First-principles data

LDA gives monoclinic NiTiGeSi (space group Pm) (under uniaxial strain of +1% in the [100] direction) a density of states N(E) averaged over approximately E_F ± 0.2 eV of 0.595 states/eV per atom.
PBEsol gives a two-dimensional crystal of MoNbTe4 a density of states N(E) averaged over approximately E_F ± 0.2 eV of 0.354 states/eV per atom.
PBE gives HfTa2O6 (space group P-3m1) (on the lattice of HfZr2O6) a density of states N(E) averaged over approximately E_F ± 0.2 eV of 0.470 states/eV per atom.
PW91 predicts that hexagonal FeZrP (space group P-62m) has a density of states N(E) averaged over approximately E_F ± 0.2 eV of 0.570 states/eV per atom, a near-E_F spin polarization of -29.80 % and a maximum site-projected spin moment of 1.140 μ_B.
PBEsol predicts that W2IrPt (space group Pmm2) (-2.25% biaxial strain in the (100) plane) has a density of states N(E) averaged over approximately E_F ± 0.2 eV of 0.506 states/eV per atom, a mean carrier speed at the Fermi energy of 4.997 10⁵ m/s, an E(ε) − E(0) of 34.67 meV/atom and an average in-plane normal stress (+ tensile, − compressive) of -17.08 GPa.
PBEsol predicts that ε-TiH2 (+1.6% (001) biaxial strain) has a density of states N(E) averaged over approximately E_F ± 0.2 eV of 0.294 states/eV per atom, a mean carrier speed at the Fermi energy of 3.024 10⁵ m/s, an E(ε) − E(0) of 1.725 meV/atom and an average in-plane normal stress (+ tensile, − compressive) of 3.082 GPa.
MS2 predicts that cubic Pb2RuLi (space group Fm-3m) has a density of states N(E) averaged over approximately E_F ± 0.2 eV of 0.460 states/eV per atom and a mean carrier speed at the Fermi energy of 5.197 10⁵ m/s.
PBEsol gives Fe2CuAl (space group Pmmm) a density of states N(E) averaged over approximately E_F ± 0.2 eV of 0.526 states/eV per atom, a mean carrier speed at the Fermi energy of 3.746 10⁵ m/s, a near-E_F spin polarization of -29.27 % and a maximum site-projected spin moment of 2.252 μ_B.